Task: estimate the a collision-limit estimate on PBE0-D3(BJ) result for the gas-phase reaction Sr(dmp)2 → Sr(dmp) + dmp (dmp: 3-dimethylaminopropyl) (remark: not checked against measurements).
Answer: log10 of the upper-bound first-order rate constant (s⁻¹) in the high-pressure limit at 200 °C -4.9, log10 of the upper-bound first-order rate constant (s⁻¹) in the high-pressure limit at 300 °C -0.4 and log10 of the upper-bound first-order rate constant (s⁻¹) in the high-pressure limit at 400 °C 2.8

Q: What does unimolecular rate theory on ωB97M-V//PBE0-D3(BJ) give for gaseous O2 (10 Pa in 100 Pa of N2) (remark: this method missed its lab check on main-group rates; unsure, as CCSD(T) disagrees)?
A: The upper-limit log10 k_tot (k_tot in s⁻¹), single-step unimolecular dissociation, all channels, 100 °C is -63.1, the upper-limit log10 k_tot (k_tot in s⁻¹), single-step unimolecular dissociation, all channels, 200 °C is -48.3, the upper-limit log10 k_tot (k_tot in s⁻¹), single-step unimolecular dissociation, all channels, 300 °C is -38.7 and the upper-limit log10 k_tot (k_tot in s⁻¹), single-step unimolecular dissociation, all channels, 400 °C is -32.0.

Task: estimate the PBEsol + Boltzmann transport result for L12 MgAg₃ (remark: the same calculation in r2SCAN missed its lab check).
Answer: phonon-limited electron mean free path at 295 K, calculated as ρλ divided by the phonon-limited resistivity 29.0 nm and λe (current-weighted, T = 295 K) 29.8 nm

Task: estimate the HSE06 (relaxed in HSE06) result for interstitial H in amorphous In-Ga-Zn oxide (In:Ga:Zn = 2:1:2) (remark: a learned potential made the glass; not checked against measurements; in r2SCAN it would probably ionise first at some sites).
Answer: SD over sites of the lowest one-hop barrier, H moving among the metal atoms, q = -1 0.30 eV

Q: What does transition-state theory on optB88-vdW//r2SCAN+rVV10 give for the reaction RuO4 → RuO4* (between the inhibitors) at a full inhibitor layer of butylphosphonic acid (bound by BuPO3H2 → PC4H10O3* + ½ H2; 5.4 per nm²), less one molecule per cell, on bare copper(111) (1.48 nm² slab cell, gas phase at 10 Pa) (remark: not checked against measurements; from a constrained structure, not a true saddle; the adsorbed precursor is ionized, so this holds only at about one per cell; the inhibitors move aside, over an unknown barrier; the reference layer relaxed to a lower form; the top may be a constrained point on the way into the layer; with estimated vibrations)?
A: The log10 of the site-normalized net reaction rate in s⁻¹ at 150 °C, with competing channels neglected is -0.5, the log10 of the site-normalized net reaction rate in s⁻¹ at 250 °C, with competing channels neglected is -1.6 and the log10 of the site-normalized net reaction rate in s⁻¹ at 350 °C, with competing channels neglected is -3.3.

Task: estimate the r²SCAN result for tetragonal molybdenum disilicide (MoSi₂) (I4/mmm) (C11b-type structure, fully relaxed shear deformation in the (001)[100] system) (remark: not checked against measurements).
Answer: engineering shear strain at peak shear stress 23.9 %

Q: What does r2SCAN+rVV10 give for one H2 molecule in glassy Si₃N₄ (most stable site in a single supercell, center 2.39 Å from the nearest unperturbed host atom, shortest guest–host distance d(H–N) = 2.24 Å) (remark: not checked against measurements; a learned potential made the glass; for the intact gas, which may also react with the glass)?
A: The solution energy (relative to the free gas, negative if bound) is 0.34 eV and the zero-point energy correction to the solution energy is 0.17 eV.

Q: What does r2SCAN ΔSCF on r2SCAN+rVV10 geometries give for a surface Zn atom (bonded to 3 O, and to F of the adsorbate; 1.6 Å below the adsorbate-free surface's top heavy atom; one of 2 alike) beside reacted ClF3 (split into ClF2 (on In and O) and F (on Zn)) on clean surface of InGaZnO₄ in the amorphous phase (coverage 0.86 × 10¹⁴ cm⁻²) (remark: its lab check passed, but had no case like this; one small patch, and a learned potential made the glass; its calibration, in a metal, may not carry over; other products may be lower)?
A: The Zn 2p3/2 XPS binding energy referred to the vacuum level of the surface before adsorption and calibrated to a single measured peak is 1027.39 eV.

Q: What does GGA-PBEsol give for a Mg(Nb) center in body-centered cubic niobium (remark: this method missed its lab check)?
A: The Ω_rel is 1.7 Å^3.

Task: estimate the HSE06 (partly with r2SCAN force constants) + T-matrix and Boltzmann transport result for a Ga(Al) center in zinc-blende aluminum phosphide (F-43m) (neutral charge state, defect density 1×10²⁰ cm⁻³) (remark: the same calculation in r2SCAN missed its lab check).
Answer: lattice thermal conductivity at 300 K with a boundary scattering length of 20 nm 11.9 W/(m·K), lattice thermal conductivity at 300 K with a boundary scattering length of 100 nm 25.1 W/(m·K) and lattice thermal conductivity at 300 K with a boundary scattering length of 1000 nm 43.3 W/(m·K)

Task: estimate the B2GP-PLYP-D3(BJ)//ωB97X-D3(BJ) result for the removal of one fluorine atom from an isolated SiFClBr molecule to leave SiClBr (remark: not checked against measurements).
Answer: D_0 4.65 eV

Task: estimate the PBEsol on r2SCAN geometries result for Sn migration by the interstitial mechanism in TiSi2 (Fddd) (axes a < b < c) (remark: not checked against measurements).
Answer: Em along [10-1] 1.73 eV, migration barrier in all three dimensions 1.91 eV, transition-state solution energy of Sn, highest saddle, vs. elemental bulk Sn 5.41 eV, true interstitial energy above the ground-state configuration on a host lattice site 3.12 eV and migration barrier for purely interstitial diffusion, without occupying a host lattice site 2.27 eV

Task: estimate the scalar-relativistic r2SCAN result for the scandium–thallium neutral-atom pair in isolation (Φ = V/VC, with VC the bare-nucleus Coulomb repulsion, lowest electronic state found) (remark: not checked against measurements; lacks spin-orbit coupling, which matters here).
Answer: screening function of the repulsive pair potential at 1 Å 0.00741, screening function of the repulsive pair potential at 1.1 Å 0.00541, screening function of the repulsive pair potential at 1.2 Å 0.00398, screening function of the repulsive pair potential at 1.3 Å 0.00293, screening function of the repulsive pair potential at 1.4 Å 0.00215 and screening function of the repulsive pair potential at 1.5 Å 0.00158

Task: estimate the transition-state theory on rev-vdW-DF2//r2SCAN+rVV10 result for the reaction Mo(NMe2)4 → Mo(NMe2)3* + NMe2* (with further changes of bonds; Mo(NMe2)4 = tetrakis(dimethylamido)molybdenum) on hydroxylated monoclinic ZrO2(-111), with 4.5 bridging OH per nm² (1.33 nm² cell, gas at 10 Pa) (remark: this method missed its lab check on sticking probabilities; a lower path may exist; includes a rearrangement of the surface; its electronic state is in doubt; with estimated vibrations).
Answer: base-10 logarithm of the unimolecular rate constant from the adsorbed state in s⁻¹ at 250 °C 2.6

Q: What does transition-state theory on r2SCAN+rVV10 give for the etch step (*Si)SiCl3 + *Si-Cl → *Si-*Si + SiCl4(g), where the two that stay were already bonded before the step (SiCl4 leaving, with a neighbour's Cl; once the site has reacted with 2 HCl) on Si(111), with one Cl on each top Si atom (1.15 nm² cell) (remark: this method missed its lab check on barriers; includes the strain of a crowded layer)?
A: The log10 of the rate coefficient for barrier crossing in s⁻¹ at 25 °C is 6.7, the log10 of the rate coefficient for barrier crossing in s⁻¹ at 250 °C is 9.7 and the log10 of the rate coefficient for barrier crossing in s⁻¹ at 600 °C is 11.4.

Q: What does PBEsol ΔSCF on r2SCAN+rVV10 geometries give for a C atom (in C2H5F4W; bonded to 3 H and C) of the adsorbed product of the step O-WF5* + BEt3 → O-WEtF4* + BEt2F (earlier: WF6 binds at O-H and loses F as HF) on hydroxylated α-cristobalite SiO₂(101) (single silanols, 4.9 OH/nm²) (coverage 0.61 × 10¹⁴ cm⁻²) (remark: not checked against measurements; the product may have lower forms)?
A: The core-level C 1s binding-energy shift (relative to C bonded to 3 H and C in gaseous BEt3) is -0.20 eV.

Task: estimate the r2SCAN on r2SCAN+rVV10 geometries result for a surface Al atom (bonded to 6 O; 3.6 Å below the surface's top heavy atom; one of 14 alike) of chlorinated α-Al2O3(0001), with 5.1 terminal Cl and 5.1 bridging OH per nm².
Answer: ground-state q_Bader(Al) 2.51 e, Bader charge on Al in the core-hole state, including the charge of the hole 2.99 e and spread of initial-state Al 2p3/2 binding-energy shifts over like sites (maximum minus minimum) 0.31 eV

Q: What does ωB97M-V//ωB97X-D3(BJ) give for the gas-phase ion-pair formation e⁻ + B(O)Me → BO⁻ + CH3⁺ + e⁻ (remark: not checked against measurements)?
A: The thermodynamic energy threshold E_thr at 0 K is 12.09 eV.

Q: What does rev-vdW-DF2 give for a 4-atom Ir cluster on monolayer WSe2 (lowest form found, unreacted with the surface) (remark: the same calculation in r2SCAN+rVV10 missed its lab check; rests on an intact structure that is metastable against reacting with the surface)?
A: The fragmentation energy into adsorbed clusters of 2 and 2 atoms is 3.76 eV.

Task: estimate the ωB97M-V/SMD//B3LYP-D4 with no outer waters result for [Co(NH₃)₄(H₂O)₂]³⁺ in aqueous solution (geometry: octahedral, multiplicity: 1).
Answer: partial charge on Co from IAO population analysis 1.36 e, mean q_IAO per NH₃ ligand 0.32 e, mean q_IAO per H₂O ligand 0.19 e and partial charge on the most positive H atom from intrinsic atomic orbital analysis 0.450 e

Task: estimate the harmonic transition-state theory on rev-vdW-DF2 result for the reaction Ir(EtCp)(cod)* → Ir(cyclo[CCH2CH2CHCHCH2CH2CH])(EtCp)* + H* on Ir(111) precovered with 0.6 (EtCp) per nm² (1.61 nm² cell, cod: 1,5-cyclooctadiene) (remark: this method missed its lab check on clean surfaces' barriers; may be too fast, as any rise to the separated fragments isn't counted).
Answer: log10 k_fwd (s⁻¹) at 200 °C 8.3, log10 k_fwd (s⁻¹) at 300 °C 9.1 and log10 k_fwd (s⁻¹) at 400 °C 9.7

Q: What does PBEsol + Landauer transport give for substitutional Al on the Rh site at the 52.2° Σ75 (3 -4 0)/(2 -11 10) asymmetric grain boundary in CsCl-type RhAl (minimum-energy configuration among those tested, 1.5 antisite atoms/nm²) (remark: the same calculation in r2SCAN missed its lab check on pure metals' clean boundaries; includes any change in the boundary's own structure; a lower structure may exist)?
A: The solute-induced increase in specific grain boundary resistance is -1.25 fΩ m².

Task: estimate the r²SCAN result for nitrogen incorporated in place of oxygen in an amorphous oxide of In, Ga and Zn in the atomic ratio 4:1:1 (charge -1, as a nitride ion, with N bonded to In at 2.05 Å, In at 2.15 Å, In at 2.21 Å, In at 2.26 Å) (remark: a learned potential made the glass).
Answer: wavenumber of the highest harmonic normal mode of the defect in a frozen host 711 cm⁻¹ and net Bader charge of that nitrogen atom -1.49 e

Q: What does GGA-PBEsol give for a (001) superlattice of rutile TiO2 and HfO2 (3 and 3 cation planes in turn, stress-free, space group Pm, the ideal rutile cell's axes a ≤ b, single domain at 0 K and fixed strain) (remark: the same calculation in r2SCAN+rVV10 missed its lab check; functionals give different space groups; the cell is polar, so this may be a frozen ferroelectric's response; undoped rutile TiO2 comes out much too soft)?
A: The mean static relative permittivity is 76.1, the zero-frequency relative permittivity along the layer normal is 69.6, the static dielectric constant ε0 in the a direction is 90.6, the static dielectric constant along b is 68.2 and the εc(0) is 69.6.